First-principles data

According to r2SCAN+D3(BJ), V_Cd^{×} in β-H2CdO2 (vs. pure elements, 30 atoms/cell) has a defect formation enthalpy ΔH_f of 6.3 eV.
According to rev-vdW-DF2, V_S^{×} (next to 3 W) in WMoS4 (P-6m2, hexagonal) (biaxially strained by -1% in the (0001) plane, supercell of 24 atoms, pure-element chemical potentials) has a defect formation enthalpy ΔH_f of 3.1 eV.